{"compound": "Si(111) with a single hydrogen atom chemisorbed on each first-layer silicon atom", "system": "etch step (*Si)GeF3 + HF(g) → *SiH + GeF4(g) (HF breaking the last Ge-Si back bond), 1.15 nm² cell", "method": "HSE06-D3(BJ)//r²SCAN+rVV10 with a ωB97M-V cluster correction", "remark": "not checked against measurements", "reactant adsorption energy (negative if bound) [eV]": -0.31, "overall reaction energy (isolated reactants to isolated products) [eV]": 0.40, "ΔE (separated reactants → adsorbed products) [eV]": 0.18, "desorption energy of the gas-phase product [eV]": 0.22}